At the r2SCAN+rVV10 level, Me2NNH2 adsorbed on α-cristobalite SiO2(101) with 4.9 single silanols per nm² (coverage 0.61 per nm², intact) shows a surface preparation energy (distortion to the adsorption geometry) of 0.31 eV, a molecular deformation energy on adsorption of 0.02 eV, a ΔE_int of the deformed adsorbate and slab of -1.35 eV and a nonlocal correlation contribution to the adsorption energy (dispersion) of -0.18 eV.
According to r2SCAN+rVV10, atomic Cl adsorbed on amorphous Al2O3 with 7.2 F per nm² (coverage 0.90 per nm²) (remark: one small patch, and a learned potential made the glass; the surface is metastable, as it has a lower form; a bond of the surface opens) has a surface preparation energy (distortion to the adsorption geometry) of 4.01 eV, a ΔE_int of the deformed adsorbate and slab of -4.93 eV, a nonlocal correlation contribution to the adsorption energy (dispersion) of -0.04 eV, a change in zero-point energy upon adsorption of 0.03 eV and a highest harmonic vibrational frequency of the adsorbate of 583 cm⁻¹.
According to r2SCAN+rVV10, TaCl5 adsorbed on the clean m-HfO2(-111) surface (0.76 intact molecules per nm²) has a surface preparation energy (distortion to the adsorption geometry) of 1.55 eV, a molecular deformation energy on adsorption of 1.63 eV, a ΔE_int of the deformed adsorbate and slab of -6.68 eV, a nonlocal correlation contribution to the adsorption energy (dispersion) of -0.68 eV, a change in zero-point energy upon adsorption of 0.02 eV and a highest harmonic vibrational frequency of the adsorbate of 378 cm⁻¹.
At the r2SCAN+rVV10 level, CH4 on Si(111) terminated by one Cl atom per surface Si atom (0.87 intact molecules per nm²) shows a surface preparation energy (distortion to the adsorption geometry) of 0.00 eV, a molecular deformation energy on adsorption of 0.00 eV, a ΔE_int of the deformed adsorbate and slab of -0.10 eV, a nonlocal correlation contribution to the adsorption energy (dispersion) of -0.07 eV, a change in zero-point energy upon adsorption of 0.02 eV and a highest harmonic vibrational frequency of the adsorbate of 3147 cm⁻¹.